Simulation summary

bare Cu(111) surface, reaction [C4H9O3P]H* + Hf(MeCp)2Me(OMe) → [C4H9O3P]Hf(MeCp)2(OMe)* + CH4 (Hf(MeCp)2Me(OMe) = methoxo(methyl)bis(methylcyclopentadienyl)hafnium) at a full inhibitor layer of butylphosphonic acid (bound by BuPO3H2 → PC4H10O3* + ½ H2; 5.4 per nm²), less one molecule per cell,, in-plane cell area 1.48 nm² by r2SCAN+rVV10 (remark: the reference layer relaxed to a lower form) => Bader charge of the reacting O atom at the transition state -1.50 e, Bader charge of the reacting H atom at the transition state 0.47 e, Bader charge of the reacting Hf atom at the transition state 2.29 e, Bader charge of the reacting C atom at the transition state -0.49 e
a-HfO2 with a surface OH coverage of 6.7 per nm², reaction O-[C3H9Si]* + Hf(MeCp)2Me2 → O-Hf(MeCp)2Me* + [C3H9Si]Me (Hf(MeCp)2Me2 = dimethylbis(methylcyclopentadienyl)hafnium) at a full inhibitor layer of (dimethylamino)trimethylsilane (bound by SiMe3(NMe2) + H* → SiC3H9* + C2H7N; 2.5 per nm²), less one molecule per cell,, in-plane cell area 1.19 nm² by r2SCAN+rVV10 (remark: an unconfirmed saddle; one patch of a glass that a learned potential made) => Bader charge of the reacting O atom at the transition state -1.52 e, Bader charge of the reacting Si atom at the transition state 2.94 e, Bader charge of the reacting Hf atom at the transition state 2.23 e, Bader charge of the reacting C atom at the transition state -0.55 e
a-Al2O3 with a surface OH coverage of 7.2 per nm², reaction [C2H5O]* + Mo(CO)6 → [C2H5O]Mo(CO)5* + CO at a full inhibitor layer of ethanol (bound by EtOH + OH* → C2H5O* + H2O; 5.4 per nm²), in-plane cell area 1.11 nm² by r2SCAN+rVV10 (remark: one patch of a glass that a learned potential made; the slab has a lower form) => Bader charge of the reacting O atom at the transition state -1.35 e, Bader charge of the reacting Mo atom at the transition state 1.42 e, Bader charge of the reacting C atom at the transition state 1.21 e
low-cristobalite SiO2(101) with 4.9 single silanol groups per square nanometre, reaction O-H* + Ru(EtCp)(dmpd) → O-Ru(dmpd)* + EtCpH (first ligand exchange; dmpd = 2,4-dimethylpentadienyl), in-plane supercell area 1.63 nm² by r2SCAN+rVV10 => Bader charge of the reacting O atom at the transition state -1.58 e, Bader charge of the reacting H atom at the transition state 0.14 e, Bader charge of the reacting Ru atom at the transition state 0.82 e
amorphous InGaZnO4 with 6.9 OH per nm², reaction O-H* + O-WF5* → (O)2WF4* + HF (later ligand exchange; following O-H* + WF6 → O-WF5* + HF; the grafted W is bonded to one O and one OH of the surface), 1.16 nm² cell by r2SCAN+rVV10 (remark: one patch of a glass that a learned potential made) => Bader charge of the reacting O atom at the transition state -1.15 e, Bader charge of the reacting H atom at the transition state 0.70 e, Bader charge of the reacting W atom at the transition state 3.30 e, Bader charge of the reacting F atom at the transition state -0.75 e
TiN(111) capped by 1 ML O in the next-layer N positions, with one in three O bearing H, reaction C5H13O2Si* + H* → C3H8 + C2H6O2Si* at a full inhibitor layer of trimethoxy(propyl)silane (bound by Si(nPr)(OMe)3 + H* → SiC5H13O2* + CH4O; 1.8 per nm²), in-plane cell area 1.62 nm² by r2SCAN+rVV10 => Bader charge of the reacting O atom at the transition state -1.27 e, Bader charge of the reacting H atom at the transition state 0.32 e, Bader charge of the reacting Si atom at the transition state 3.23 e, Bader charge of the reacting C atom at the transition state -0.58 e
a-TiO2 with a surface OH coverage of 4.1 per nm², reaction O-[C5H13O2Si]* + HfCl4 → O-HfCl3* + [C5H13O2Si]Cl* at a full inhibitor layer of trimethoxy(propyl)silane (bound by Si(nPr)(OMe)3 + H* → SiC5H13O2* + CH4O; 2.0 per nm²), in-plane cell area 1.46 nm² by r2SCAN+rVV10 (remark: one patch of a glass that a learned potential made) => Bader charge of the reacting O atom at the transition state -1.26 e, Bader charge of the reacting Si atom at the transition state 3.10 e, Bader charge of the reacting Hf atom at the transition state 2.55 e, Bader charge of the reacting Cl atom at the transition state -0.72 e
amorphous WO3 with 4.1 OH per nm² (a model of tungsten's native oxide), reaction Ru(tmm)(CO)3 → Ru(tmm)(CO)2* + CO (Ru(tmm)(CO)3 = tricarbonyl(trimethylenemethane)ruthenium) at a full inhibitor layer of (dimethylamino)trimethylsilane (bound by SiMe3(NMe2) + H* → SiC3H9* + C2H7N; 2.7 per nm²), less one molecule per cell,, 1.46 nm² cell by r2SCAN+rVV10 (remark: an unconfirmed saddle; one patch of a glass that a learned potential made) => Bader charge of the reacting O atom at the transition state -0.92 e, Bader charge of the reacting Ru atom at the transition state 0.88 e, Bader charge of the reacting C atom at the transition state 1.13 e
hydroxylated monoclinic ZrO2(-111) with 4.5×10¹⁴ cm⁻² bridging OH groups, reaction OH* + aniline → NHPh* + H2O (surface group's replacement), in-plane supercell area 1.33 nm² by r2SCAN+rVV10 => Bader charge of the reacting O atom at the transition state -1.24 e, Bader charge of the reacting N atom at the transition state -1.27 e, Bader charge of the reacting H atom at the transition state 0.59 e
native-oxide model for ruthenium consisting of a disordered RuO2 layer on Ru(0001) with 3.8 OH per square nanometre, reaction OH* + H2 → H* + H2O, in-plane cell area 1.57 nm² by r2SCAN+rVV10 (remark: one patch of a glass that a learned potential made) => Bader charge of the reacting O atom at the transition state -1.05 e
Cu2O(100) with bridging OH at an areal density of 5.6/nm², standing in for copper's native oxide, reaction O-H* + Ru(C6H6)(chd) → O-Ru(C6H6)(chd·H)* (Ru(C6H6)(chd) = (benzene)(1,3-cyclohexadiene)ruthenium), in-plane cell area 1.43 nm² by r2SCAN+rVV10 => Bader charge of the reacting O atom at the transition state -1.10 e, Bader charge of the reacting H atom at the transition state 0.11 e, Bader charge of the reacting Ru atom at the transition state 0.81 e, Bader charge of the reacting C atom at the transition state -0.05 e
Co native oxide surface model: wurtzite CoO(0001), 5.7 OH/nm², all bridging, reaction O-H* + HfCl4 → O-HfCl3* + HCl, in-plane cell area 1.40 nm² by r2SCAN+rVV10 (remark: other bonds change too; the saddle covers only an earlier part of the step; the saddle covers only part of the step) => Bader charge of the reacting O atom at the transition state -1.30 e, Bader charge of the reacting H atom at the transition state 0.60 e, Bader charge of the reacting Hf atom at the transition state 2.56 e, Bader charge of the reacting Cl atom at the transition state -0.75 e
Rh(111) clean surface, reaction OH* → O* + H* (ligand's decomposition on a metal; following H2O → OH* + H), in-plane supercell area 0.99 nm² by r2SCAN+rVV10 (remark: r2SCAN+rVV10's magnetism here may be an artefact) => Bader charge of the reacting O atom at the transition state -0.85 e, Bader charge of the reacting H atom at the transition state 0.23 e
Mo(110) clean surface, reaction OH* → O* + H* (ligand's decomposition on a metal; following H2O → OH* + H), in-plane supercell area 1.12 nm² by r2SCAN+rVV10 => Bader charge of the reacting O atom at the transition state -1.14 e, Bader charge of the reacting H atom at the transition state 0.21 e
amorphous Ta2O5 with 4.7 OH per nm², reaction O-H* + HfCl4 → O-HfCl3* + HCl (first ligand exchange), 1.27 nm² cell by r2SCAN+rVV10 (remark: one patch of a glass that a learned potential made; charges from the smooth valence density) => Bader charge of the reacting O atom at the transition state -1.21 e, Bader charge of the reacting H atom at the transition state 0.47 e, Bader charge of the reacting Hf atom at the transition state 2.49 e, Bader charge of the reacting Cl atom at the transition state -0.54 e
bare Ru(0001), reaction RuO4 → RuO3* + O* at a full inhibitor layer of thiophene (bound by thiophene → C4H4S*; 2.5 per nm²), less one molecule per cell,, 1.57 nm² cell by r2SCAN+rVV10 (remark: an unconfirmed saddle; other bonds change too) => Bader charge of the reacting O atom at the transition state -0.91 e
hydroxylated rutile SnO2(110) with 4.7 terminal OH and 4.7 bridging OH per nm², reaction O-H* + O-InMe2* → (O)2InMe* + CH4 (later ligand exchange; following O-H* + InMe3 → O-InMe2* + CH4; the grafted In is bonded to one O and one OH of the surface), in-plane supercell area 1.29 nm² by r2SCAN+rVV10 (remark: sensitive to the slab's thickness) => Bader charge of the reacting O atom at the transition state -1.28 e, Bader charge of the reacting H atom at the transition state 0.49 e, Bader charge of the reacting In atom at the transition state 1.66 e, Bader charge of the reacting C atom at the transition state -0.43 e